Calculated properties

1. Ba₂OS in R3̄m, No. 166: DFT (PBEsol) (remark: without LO-TO splitting) highest Γ-point phonon frequency 290 cm^-1
2. Ba₂IrZnN in P4/mmm, No. 123, uniaxial strain ∥ [110]: -2%: N12 (remark: without LO-TO splitting) highest Γ-point phonon frequency 853 cm^-1
3. ZnPbSn₂P₃Sb in P1, No. 1, biaxially strained by -1% in the (100) plane: PET-OMAD-S (machine-learned potential) mean atomic volume 26.5 Å³/atom
4. D03 Ta₃W in Fm3̄m, No. 225: PET-OMat-S (machine-learned potential) mean atomic volume 17.6 Å³/atom
5. C₂HgN₂Te₂ in P2₁/c, No. 14: HSE06+D3 calculated E_g (direct) 2.713 eV
6. BaCa₂LaAu in P4/mmm, No. 123: DFT (PBEsol) in-plane ρ_0 × λ (⊥ c) 28.89 10⁻¹⁶ Ω m², ρ × λ parallel to the c axis 18.25 10⁻¹⁶ Ω m², ν_H 0.287, polycrystalline longitudinal elastic wave velocity v_l 3.183 km/s, transverse acoustic velocity v_T in polycrystalline form 1.740 km/s, Debye temperature (elastic) 169.4 K
7. Rb2KInI4 in P2/m: r2SCAN meta-GGA formation energy per atom -1.53 eV atom⁻¹
8. MgCdPbZnSe₄ in I4̄, No. 82, uniaxial strain ∥ [110]: -1%: HSE06 hybrid DFT calculated E_g 1.93 eV
9. La₃Bi₆SbAs₂ in C2/m, No. 12, biaxially strained by -0.5% in the (010) plane: DFT-LDA electronic density of states near the Fermi level (within about 0.4 eV) 0.549 states/eV per atom
10. Sr2LiO2Br in R-3m: r2SCAN meta-GGA lowest q = 0 optical phonon frequency ν_opt (minus sign if imaginary) 53.15 cm^-1, one-third of the trace of the high-frequency dielectric tensor 3.067, mean long-wavelength refractive index 1.751, birefringence n_∥ − n_⊥ relative to the optic axis -0.096
11. B2 MnZn in Pm3̄m, No. 221: HSE06 hybrid DFT (remark: without LO-TO splitting) highest Γ-point phonon frequency 200 cm^-1
12. Ni₃Cu in I4/mmm, No. 139: EAM (force field) lowest q = 0 optical phonon frequency ν_opt (minus sign if imaginary) 199.8 cm^-1
13. LiZn₂GaS₄ in I4̄2m, No. 121, at p = 15 GPa: SOGGA one-third of the trace of the high-frequency dielectric tensor 5.765, mean long-wavelength refractive index 2.401, birefringence n_∥ − n_⊥ relative to the optic axis 0.017
14. VPd₂Au in P4/mmm, No. 123: rev-vdW-DF2 (remark: without LO-TO splitting) highest Γ-point phonon frequency 273 cm^-1
15. ZrMoSe₃Te in P3m1, No. 156, biaxially strained by -0.5% in the (0001) plane: HSE03 electronic density of states near the Fermi level (within about 0.2 eV) 0.307 states/eV per atom
16. La₄Ti₃O₁₂ in R3̄, No. 148: r2SCAN meta-GGA lowest q = 0 optical phonon frequency ν_opt (minus sign if imaginary) 86.23 cm^-1, one-third of the trace of the high-frequency dielectric tensor 5.498, mean long-wavelength refractive index 2.345, birefringence n_∥ − n_⊥ relative to the optic axis -0.151
17. ZrTi₃N₂ in Amm2, No. 38: HSE06 hybrid DFT mean atomic volume 13.0 Å³/atom
18. Ge6SiC in Pm: optB86b-vdW (remark: doubtful: it includes the strain energy of another functional's geometry) formation energy per atom 0.32 eV atom⁻¹
19. AuIn₃As₂Te₂ in P4̄m2, No. 115, at the lattice parameters of AgIn₃As₂Te₂: DFT (PBEsol) lowest q = 0 optical phonon frequency ν_opt (minus sign if imaginary) 19.92 cm^-1
20. MgSnTe₂ in P3m1, No. 156: DFT (PBEsol) lowest q = 0 optical phonon frequency ν_opt (minus sign if imaginary) 46.97 cm^-1, one-third of the trace of the high-frequency dielectric tensor 11.73, mean long-wavelength refractive index 3.426
21. In₃Al₄P₆As in R3m, No. 160: DFT-LDA conduction-band effective mass 0.37 m_0
22. Na₂ThAs₂ in P3̄m1, No. 164: r2SCAN meta-GGA mean atomic volume 26.4 Å³/atom
23. V2S5 in P21/m, -0.5% biaxial strain in the (001) plane: rVV10 strain energy 0.308 meV per atom, average in-plane stress (tensile positive) -0.468 GPa
24. Sc₂HfRu₃Si₃ in Amm2, No. 38: DFT (PBEsol) (remark: without LO-TO splitting) highest Γ-point phonon frequency 412 cm^-1
25. PdAuNiIn in Pmmm, No. 47: r2SCAN meta-GGA crystal density 12.73 g/cm3, mean distance to the closest neighbouring atom 2.757 angstrom, lattice parameter a 3.782 angstrom, lattice parameter b 4.013 angstrom, cell length c 4.100 angstrom, avg. NN distance at the Ni site (12 neighbors) 2.805 angstrom
26. Sc₂Si₄O₁₁ in P1̄, No. 2: HSE06+D3(BJ) calculated E_g 6.15 eV
27. BeOsSn in I4mm, No. 107: PET-OMat-S (machine-learned potential) mean atomic volume 14.7 Å³/atom
28. A15 V₃Sn: DFT (PBEsol) electronic density of states near the Fermi level (within about 0.4 eV) 1.378 states/eV per atom
29. TiAu₂ in I4/mmm, No. 139, (100) in-plane biaxial strain of +2.4%, no out-of-plane cell relaxation: r2SCAN+D3(BJ) electronic density of states near the Fermi level (within about 0.2 eV) 0.477 states/eV per atom, average Fermi velocity 3.426 10⁵ m/s, DOS spin polarization near E_F 41.20 %, maximum local spin moment 0.554 μB
30. BGaAlP₃ in P3m1, No. 156: vdW-DF-cx mean atomic volume 17.5 Å³/atom
31. Zn₄AlGa₃O₁₀ in Fmm2, No. 42: DFT (PBEsol) mean atomic volume 10.5 Å³/atom
32. ScGa₂ in P6/mmm, No. 191: r2SCAN meta-GGA calculated E_g 0.00 eV